Computed values

Calculations on tetragonal TaMoRh₆ in P4/mmm, tetragonal with r2SCAN yield an Im ε_inter at ħω = 3 eV of 31 and an Im ε_inter at ħω = 5 eV of 9.0.